Computed values

Q: What does HISS give for AgScSe2 in I-42d?
A: The electron band mass is 0.84 m0.